Within r2SCAN+U, CaMnRuO6 (calcium manganese ruthenium oxide) [P312, trigonal] is found to have a Mn atomic magnetic moment μ(Mn) of 2.53 Bohr magnetons, a Ru atomic magnetic moment μ(Ru) of -1.06 Bohr magnetons and an O atomic magnetic moment μ(O) of -0.06 Bohr magnetons.
lanthanum nickel manganite [C2/m, monoclinic] was studied in r2SCAN+U, where its Ni atomic magnetic moment μ(Ni) equals 1.64 Bohr magnetons and its Mn atomic magnetic moment μ(Mn) equals 2.73 Bohr magnetons. As measured, La2NiMnO6 (double perovskite) has an ordered moment of 1.9 μB (ceramic, for Ni, neutron diffraction) and an ordered moment of 3 μB (ceramic, for Mn, neutron diffraction).
Within r2SCAN, intermetallic VMnGa5 [Cmmm, orthorhombic] is found to have a V atomic magnetic moment μ(V) of 0.21 Bohr magnetons and a Mn atomic magnetic moment μ(Mn) of 3.01 Bohr magnetons.
SrPb2NpO6 (strontium lead neptunium oxide) [R3, rhombohedral] was studied in r2SCAN, where its Np atomic magnetic moment μ(Np) equals 1.03 Bohr magnetons.
Hf2CrRh [P4/mmm] was studied in r2SCAN, where its Hf atomic magnetic moment μ(Hf) equals -0.17 Bohr magnetons, its Cr atomic magnetic moment μ(Cr) equals 1.69 Bohr magnetons and its Rh atomic magnetic moment μ(Rh) equals -0.13 Bohr magnetons.
RbNp(PO4)2 [C2/m] was studied in r2SCAN+U, where its Np atomic magnetic moment μ(Np) equals 1.83 Bohr magnetons.
Within r2SCAN, FeRuIrGe (iron ruthenium iridium germanide) [F-43m, cubic] is found to have a Fe atomic magnetic moment μ(Fe) of 3.34 Bohr magnetons, a Ru atomic magnetic moment μ(Ru) of 0.77 Bohr magnetons and an Ir atomic magnetic moment μ(Ir) of 0.47 Bohr magnetons.
Within r2SCAN, SrMn2PN2 [P21] is found to have a P atomic magnetic moment μ(P) of -0.06 Bohr magnetons.
Within r2SCAN, MgGaF6 (magnesium gallium fluoride) [Fm-3m, cubic] is found to have a F atomic magnetic moment μ(F) of 0.16 Bohr magnetons.
CuMg30CrO32 (copper magnesium chromium oxide) [P4/mmm, tetragonal] was studied in r2SCAN+U, where its Cu atomic magnetic moment μ(Cu) equals -0.03 Bohr magnetons and its Cr atomic magnetic moment μ(Cr) equals 2.45 Bohr magnetons.
Within r2SCAN, ScCoAsH [P4/nmm, tetragonal] is found to have a Co atomic magnetic moment μ(Co) of 0.70 Bohr magnetons.
intermetallic NiPt3 [P-6m2, hexagonal] was studied in r2SCAN, where its Ni atomic magnetic moment μ(Ni) equals 1.13 Bohr magnetons.
MnNi6Ga [P4/mmm] was studied in r2SCAN, where its Mn atomic magnetic moment μ(Mn) equals 3.53 Bohr magnetons and its Ga atomic magnetic moment μ(Ga) equals -0.04 Bohr magnetons.
MnSn [P63/mmc] was studied in r2SCAN, where its Mn atomic magnetic moment μ(Mn) equals 3.61 Bohr magnetons and its Sn atomic magnetic moment μ(Sn) equals -0.22 Bohr magnetons.
U2C2S [C2/c, monoclinic] was studied in r2SCAN, where its C atomic magnetic moment μ(C) equals 0.00 Bohr magnetons.
Within r2SCAN, intermetallic La3CoNi [C2/m, monoclinic] is found to have a Co atomic magnetic moment μ(Co) of 0.19 Bohr magnetons and a Ni atomic magnetic moment μ(Ni) of 0.04 Bohr magnetons.
intermetallic TaMnCo4 [F-43m, cubic] was studied in r2SCAN, where its Ta atomic magnetic moment μ(Ta) equals -0.44 Bohr magnetons, its Mn atomic magnetic moment μ(Mn) equals 3.61 Bohr magnetons and its Co atomic magnetic moment μ(Co) equals 1.70 Bohr magnetons.
Co2RuTa4Se12 (cobalt ruthenium tantalum selenide) [C2/m, monoclinic] was studied in r2SCAN+rVV10, where its Ru atomic magnetic moment μ(Ru) equals 1.01 Bohr magnetons.
Within r2SCAN+U, UNpO4 (uranium neptunium oxide) [R-3m, rhombohedral] is found to have a U atomic magnetic moment μ(U) of 1.69 Bohr magnetons and a Np atomic magnetic moment μ(Np) of 2.72 Bohr magnetons.
AgCuF5 [Cmcm] was studied in r2SCAN+rVV10, where its Ag atomic magnetic moment μ(Ag) equals -0.44 Bohr magnetons and its Cu atomic magnetic moment μ(Cu) equals 1.13 Bohr magnetons.
In3CrCl6 (indium chromium chloride) [R-3c, rhombohedral] was studied in r2SCAN+U+rVV10, where its Cr atomic magnetic moment μ(Cr) equals 2.77 Bohr magnetons.
intermetallic WFe4Zn [F-43m, cubic] was studied in r2SCAN, where its W atomic magnetic moment μ(W) equals -0.94 Bohr magnetons, its Fe atomic magnetic moment μ(Fe) equals 2.33 Bohr magnetons and its Zn atomic magnetic moment μ(Zn) equals -0.07 Bohr magnetons.
Within r2SCAN+U, SrFeNpO5 (strontium iron neptunium oxide) [C2/c, monoclinic] is found to have a Fe atomic magnetic moment μ(Fe) of 3.29 Bohr magnetons and a Np atomic magnetic moment μ(Np) of 1.06 Bohr magnetons.
Within r2SCAN+rVV10, C18H20CoN4O6 [P-1, triclinic] is found to have a Co atomic magnetic moment μ(Co) of 2.59 Bohr magnetons.
intermetallic La6PdZn2 [P-62m, hexagonal] was studied in r2SCAN, where its Zn atomic magnetic moment μ(Zn) equals -0.07 Bohr magnetons.
KPuN2 (potassium plutonium nitride) [R-3m, rhombohedral] was studied in r2SCAN, where its Pu atomic magnetic moment μ(Pu) equals 3.12 Bohr magnetons and its N atomic magnetic moment μ(N) equals -0.27 Bohr magnetons.
Within r2SCAN+rVV10, Eu2SAt2 [R-3m] is found to have a Eu atomic magnetic moment μ(Eu) of 6.85 Bohr magnetons, a S atomic magnetic moment μ(S) of -0.07 Bohr magnetons and an At atomic magnetic moment μ(At) of -0.04 Bohr magnetons.
Within r2SCAN, intermetallic TaCo4Rh [F-43m, cubic] is found to have a Ta atomic magnetic moment μ(Ta) of -0.34 Bohr magnetons, a Co atomic magnetic moment μ(Co) of 1.89 Bohr magnetons and a Rh atomic magnetic moment μ(Rh) of 0.57 Bohr magnetons.
KFe2PdBr8 (potassium iron palladium bromide) [Cm, monoclinic] was studied in r2SCAN+U+rVV10, where its Pd atomic magnetic moment μ(Pd) equals -0.97 Bohr magnetons.
Within r2SCAN, intermetallic Ti4MnAl3 [P4/mmm, tetragonal] is found to have a Mn atomic magnetic moment μ(Mn) of -0.23 Bohr magnetons.
ordered Ba0.5Sr0.5CaIn [P-3m1, trigonal] was studied in r2SCAN, where its Ba atomic magnetic moment μ(Ba) equals 0.13 Bohr magnetons, its Sr atomic magnetic moment μ(Sr) equals 0.09 Bohr magnetons, its Ca atomic magnetic moment μ(Ca) equals 0.07 Bohr magnetons and its In atomic magnetic moment μ(In) equals 0.16 Bohr magnetons.
Within r2SCAN, BaPdCr2O8 [P-3] is found to have a Pd atomic magnetic moment μ(Pd) of 1.15 Bohr magnetons and a Cr atomic magnetic moment μ(Cr) of 0.12 Bohr magnetons.